At the r²SCAN+rVV10 level, Cs<sub>2</sub>Pd<sub>2</sub>Te<sub>4</sub>Th in C2/m shows a CIELAB lightness of 62, an a* coordinate in CIELAB color space of -3, a b* value of -3 and a CIELAB chroma C* of 4.
According to r2SCAN, PdRu<sub>5</sub>V<sub>4</sub> in P4/mmm has a CIELAB lightness of 84, an a* coordinate in CIELAB color space of 1, a b* value of -1 and a CIELAB chroma C* of 2.